Computed values

Q: What does PET-OMAD-S (machine-learned potential) give for AuAlS2 (I-42d)?
A: The frequency of the lowest Γ-point optical mode (negative values denote imaginary frequencies) is -41.08 cm^-1.

Q: What does DFT (r2SCAN) give for IrCuAl (Imma, #74)?
A: The DOS within ~0.2 eV of EF is 0.404 states/eV per atom.